DFT results

formula & system & theory & remark & shortest Mg-Mg distance within the cluster [Å] & shortest distance to a surface O atom [Å] & net Bader charge on the cluster [e] & net Hirshfeld spin moment on the cluster [μB] & adhesion energy against the free cluster frozen in this shape (positive if bound) [eV] \\
\hline
Mg_2/α-cristobalite SiO2(101) with 4.9 single Si–OH groups per nm² & lowest-energy non-flat-lying structure & r2SCAN+rVV10 & may include a change of the surface itself & 3.28 & 2.27 & 0.39 & 0.0 & 0.39 \\